DFT results

According to ωB97M-V//ωB97X-D3(BJ), the gas-phase dissociative electron attachment e⁻ + GeMe2(NH2) → GeMe2⁻ + NH2 (remark: not checked against measurements) has a thermochemical threshold energy at 0 K of 2.01 eV.
According to ωB97M-V//ωB97X-D3(BJ), the gas-phase ion-pair formation e⁻ + SiCpCl2 → SiCpCl⁺ + Cl⁻ + e⁻ (remark: not checked against measurements) has a thermochemical threshold energy at 0 K of 6.93 eV.
At the ωB97M-V//ωB97X-D3(BJ) level, the gas-phase dissociative electron attachment e⁻ + Si(OMe)3(OEt) → Si(OMe)2(OEt) + OCH3⁻ (remark: not checked against measurements) shows a thermochemical threshold energy at 0 K of 3.90 eV.
At the ωB97M-V//ωB97X-D3(BJ) level, TiBr2⁻ formation by electron attachment to gas-phase TiBr3 with loss of a neutral bromine atom (remark: not checked against measurements; unsure, as CCSD(T) disagrees; a ground state's spin is unsure) shows a thermochemical threshold energy at 0 K of 2.14 eV.
At the B2GP-PLYP-D3(BJ)//ωB97X-D3(BJ) level, the gas-phase EI fragmentation SiHFClBr + e⁻ → [SiHFCl]⁺ + Br + 2e⁻ (remark: not checked against measurements) shows a thermochemical threshold energy at 0 K of 12.05 eV.
According to PBE0-D3(BJ)//ωB97X-D3(BJ), the gas-phase dissociative electron attachment e⁻ + SbCl2(OMe) → SbCl2⁻ + OCH3 (remark: not checked against measurements; a ground state's spin is unsure) has a thermochemical threshold energy at 0 K of 1.14 eV.
According to B2GP-PLYP-D3(BJ)//ωB97X-D3(BJ), the gas-phase ion-pair formation e⁻ + W(PF3)2 → W(PF3)⁺ + PF3⁻ + e⁻ (remark: not checked against measurements) has a thermochemical threshold energy at 0 K of 9.23 eV.
According to ωB97M-V//ωB97X-D3(BJ), the gas-phase dissociative ionization e⁻ + SiMeBr2 → SiMeBr⁺ + Br + 2 e⁻ (remark: not checked against measurements) has a thermochemical threshold energy at 0 K of 10.95 eV.
At the ωB97M-V//ωB97X-D3(BJ) level, the gas-phase EI fragmentation pathway CF3CO + e⁻ → CF3C + O⁺ + 2e⁻ (parent molecule: trifluoroacetyl radical) (remark: not checked against measurements; unsure, as CCSD(T) disagrees) shows a thermochemical threshold energy at 0 K of 21.84 eV.
At the CCSD(T)//ωB97X-D3(BJ) level, the gas-phase EI fragmentation AlH2(NCO) + e⁻ → [AlH(NCO)]⁺ + H + 2e⁻ (remark: not checked against measurements) shows a thermochemical threshold energy at 0 K of 10.89 eV.
At the CCSD(T)//ωB97X-D3(BJ) level, the gas-phase dissociative ionization e⁻ + AlMe3(NCMe) → AlMe3 + MeCN⁺ + 2 e⁻ (NCMe: acetonitrile) (remark: not checked against measurements) shows a thermochemical threshold energy at 0 K of 12.87 eV.
According to PBE0-D3(BJ)//ωB97X-D3(BJ), the gas-phase ion-pair formation e⁻ + PdCl2(PMe3) → PdCl2⁻ + PMe3⁺ + e⁻ (remark: not checked against measurements) has a thermochemical threshold energy at 0 K of 6.73 eV.
According to PBE0-D3(BJ)//ωB97X-D3(BJ), the gas-phase dissociative ionization e⁻ + SiCl3(OPh) → SiCl2(OPh) + Cl⁺ + 2 e⁻ (remark: not checked against measurements) has a thermochemical threshold energy at 0 K of 17.66 eV.
According to PBE0-D3(BJ)//ωB97X-D3(BJ), the gas-phase dissociative ionization e⁻ + Ta(OEt)3 → Ta(OEt)2 + OEt⁺ (rearranged) + 2 e⁻ (remark: not checked against measurements; a ground state's spin is unsure) has a thermochemical threshold energy at 0 K of 11.13 eV.
At the B2GP-PLYP-D3(BJ)//ωB97X-D3(BJ) level, the gas-phase dissociative ionization e⁻ + LaH(vinyl)2 → La(vinyl)2⁺ + H + 2 e⁻ (remark: not checked against measurements) shows a thermochemical threshold energy at 0 K of 7.66 eV.
At the ωB97M-V//ωB97X-D3(BJ) level, the reaction BH3(CO)(g) + e⁻ → BH3⁺(g) + CO(g) + 2e⁻ (remark: not checked against measurements) shows a thermochemical threshold energy at 0 K of 12.92 eV.